Computed values

Experimentally, MgSe (Fm-3m) has a formation enthalpy of -272.3 kJ/mol (rocksalt, 298 K). Experimentally, MgSe (phase not stated) has a cohesive energy of 662 kJ/mol (heats of formation). rocksalt MgSe (Fm-3m, no. 225) was studied in the RPA on formation and cohesion (on r2SCAN's orbitals), where its RPA-calculated E_form equals -1.53 eV/atom and its RPA atomization energy per atom equals 3.40 eV/atom. MgNi3O6 (Cmmm, no. 65) was studied in the RPA on formation and cohesion (on r2SCAN's orbitals), where its RPA-calculated E_form equals -1.27 eV/atom and its RPA atomization energy per atom equals 4.16 eV/atom.